Calculated properties

interface between NiGa and Ge (001)
functional: r²SCAN
interface energy: 0.88 J/m²

HfSe3 (001) (P21/m) covered by ZnSe (100) (F-43m)
functional: r²SCAN+rVV10 with HSE06 band edges
valence offset (film less substrate): 0.48 eV
conduction offset (film less substrate): 2.00 eV